Calculated properties

According to RPBE, the PrNi₂Si₂ (103) surface (I4/mmm) has an energy of hydrogen adsorption with the revised Perdew–Burke–Ernzerhof (RPBE) functional of -0.32 eV, an energy of sulfur adsorption with the revised Perdew–Burke–Ernzerhof (RPBE) functional of -1.92 eV and a RPBE adsorption energy of H relative to that of S of 1.59 eV.

According to r²SCAN, the Zr₅C₄ (113) surface (P1̄) has a surface energy of 1.84 J m⁻².

According to r²SCAN, the Y₆Mg₅Sn (001) surface (Cmmm) has a surface energy of 1.07 J m⁻².

At the r²SCAN+rVV10 level, La2Ni2Cd (Cmmm) shows a G of 22 GPa and a modulus of elasticity of 59 GPa.